Calculated properties

MgAl11 [P6/mmm]
functional: r2SCAN
smallest aluminum–aluminum separation d_min: 2.61 Å
smallest magnesium–magnesium separation d_min: 2.85 Å